Calculated properties

tetragonal Yb₂GaGe₂ (P4/mbm) | r²SCAN | shear elastic modulus: 42 GPa | E: 104 GPa
BaSrNp2N6 (I222) | r²SCAN | ΔHf: -1.16 eV atom⁻¹
hexagonal YIn₂ (P6₃/mmc) | r²SCAN | volume: 25.2 Å³/atom
rhombohedral PbSb₂Te₄ (R3̄m) | r2SCAN+rVV10 | static k value: 156.7
trigonal Sc₂AsCl₂ (P3̄m1) | r2SCAN+rVV10, for the best-conducting or the mean polarisation | interband onset energy (interband ε₂ = 1, best-conducting or average polarisation): 1.30 eV | first plasmon energy Ep (best-conducting or mean polarisation): 9.38 eV
YSc3Cu2 (P4/mmm) | r²SCAN | crystallographic density Dx: 4.65 g cm⁻³ | energy above the lowest-energy combination of other phases: 66 meV atom⁻¹ | cohesive energy per atom: 4.13 eV atom⁻¹ | density of states at the Fermi energy: 1.03 per eV per atom
monoclinic Pb₂SnBr₆ (C2/m) | HSE | calculated Eg: 2.49 eV
trigonal Bi₂Po₂Te (P3̄m1) | r2SCAN+D4 | ΔHf: -0.21 eV atom⁻¹
MgIn2Se4 (R-3m) | rev-vdW-DF2 | ΔHf: -0.73 eV atom⁻¹
monoclinic Ca₂BeI₆ (Cm) | r2SCAN+rVV10 | net spin moment: 0.00 μ_B/atom
rhombohedral Ba₂ThPoO₆ (R3̄) | r²SCAN | crystallographic density Dx: 7.63 g cm⁻³ | energy above the lowest-energy combination of other phases: 14 meV atom⁻¹ | cohesive energy per atom: 5.71 eV atom⁻¹
NaTaN2 (R-3m) | PBEsol, harmonic | lowest non-acoustic phonon frequency at Γ using the PBEsol functional (negative values denote imaginary modes): 65 1/cm | PBEsol wavenumber of the highest mode at q = 0 with no LO-TO correction: 664 1/cm | min ωph(q) over cell-doubling q (PBEsol, < 0 if imaginary): -19 1/cm | PBEsol minimum phonon frequency ω_min (negative if imaginary, otherwise set to 0): -19 1/cm | maximum phonon frequency (PBEsol): 701 1/cm